Simulation summary

formula; symmetry; case; theory; remark; result
H₆Li₂O₆Pt; P-3, trigonal; -2.25% (0001) biaxial strain, out-of-plane dimension fixed; B1WC; -; calculated lowest direct bandgap 4.412 eV
SrPt3Ga2; P6/mmm; -; r2SCAN meta-GGA; -; cell volume per atom 18 Å3/atom
BiIn₂S₆Sb; Pmn2₁, orthorhombic; +1.5% biaxial strain parallel to (100); evGW@r2SCAN; -; calculated lowest direct bandgap 2.808 eV
WPd3; I4/mmm; +2% uniaxial strain along [110], other dimensions held; TM; -; "D(E) averaged from about 0.2 eV below to about 0.2 eV above E_F 0.683 states/eV per atom; avg. Fermi velocity v_F 3.771 10⁵ m/s; energy difference ΔE with respect to the unstrained lattice 7.165 meV/atom; uniaxial tensile stress (negative in compression) 7.722 GPa"
GeKO₅Ta; C2/c, monoclinic; -; r2SCAN meta-GGA; without LO-TO splitting; highest optical phonon frequency at Γ 948 cm^-1
ordered AlP₀.₂As₀.₆Sb₀.₂; Imm2, orthorhombic; -; DFT (PBEsol); doubtful; orientationally averaged effective hole mass (harmonic average) 0.259 m_0
WMoPt2; P4/mmm; -; SOGGA; without LO-TO splitting; highest optical phonon frequency at Γ 228 cm^-1
Sb₂SiZn; Pna2₁, orthorhombic; -; AM05; doubtful: it includes the strain energy of another functional's geometry; E_form 0.1 eV atom⁻¹
CaGeHNi; P4/nmm, tetragonal; -; DFT-LDA; -; D(E) averaged from about 0.2 eV below to about 0.2 eV above E_F 0.348 states/eV per atom
Mg₂Sc₂Cu₃ intermetallic; R-3m, rhombohedral; -; PET-MAD-S 1.6 (machine-learned potential); -; B_0 61 GPa
BGaInP₃; P3m1, trigonal; +1% biaxial strain parallel to (0001); MN15; -; calculated lowest direct bandgap 2.453 eV
barium radium palladium oxide (BaRa₃Pd₂O₆); C2, monoclinic; -; r2SCAN+rVV10; doubtful: the cell and its end members may not have kept one structure; energy of mixing ΔE_mix (reference states: Ra₂PdO₃ and Ba₂PdO₃, both in space group Immm) 2.564 meV/atom
ordered ZnGeP₁.₅As₀.₅; C2, monoclinic; -; DFT-LDA; -; cell volume per atom 20 Å3/atom
BiGa₂S₈Sb; Cmmm, orthorhombic; -; r2SCAN meta-GGA; -; lowest Γ-point phonon frequency excluding acoustic modes (imaginary reported as negative) -90.92 cm^-1
ordered Cs₀.₅Rb₀.₅BrF; I4mm, tetragonal; at 2 gigapascals; HSE06 hybrid DFT; -; calculated VBM–CBM gap 3.8 eV
HfCoZnIn; Imm2; -; r2SCAN meta-GGA; -; highest Γ-point phonon frequency of the simulation cell 209.9 cm^-1
Cd₂Cs₂SSe₂; C2/m, monoclinic; -; optB88-vdW; -; calculated VBM–CBM gap 1.3 eV
titanium tungsten silicide (TiW₅Si₄); P4/mmm, tetragonal; -; HSEsol; -; calculated VBM–CBM gap 0.0 eV
Cu7Ag; Fm-3m; -; MACE-MPA-0 (machine-learned potential); -; "Voigt–Reuss–Hill shear modulus 44.97 GPa; polycrystalline Young's modulus (Hill) 120.4 GPa; C11 154.1 GPa; C12 109.6 GPa; C44 71.86 GPa; Poisson's ratio (Voigt–Reuss–Hill average) 0.339"
silver bismuth sulfide (Ag₃BiS₄); I-42m, tetragonal; using the Ag₃BiSe₄ cell parameters; r2SCAN meta-GGA; -; "mean nearest-neighbour (NN) spacing 2.616 Å; average distance from the S site to its 4 nearest neighbors 2.640 Å"
Mg6HgO7; Immm; -; r2SCAN meta-GGA; -; electron effective mass m* 0.47 m_0
titanium platinum oxide (TiPtO₄); I4₁md, tetragonal; -; SG4; -; cell volume per atom 11 Å3/atom
Ca₃Zn intermetallic; Pm-3m, cubic; -; HSE06 hybrid DFT; -; D(E) averaged from about 0.2 eV below to about 0.2 eV above E_F 0.853 states/eV per atom
Cd₅Hg₂S₆Se; Imm2, orthorhombic; uniaxial [100] strain of +2%, laterally clamped; r2SCAN meta-GGA; without LO-TO splitting; highest optical phonon frequency at Γ 278 cm^-1